Simulation summary

GGA-PBE gives wolframite-type MgWO4 (P2/c) an E_f of -2.44 eV atom⁻¹. Experiment gives MgWO4 (P2/c) a formation enthalpy of -2.495 eV/atom (298 K).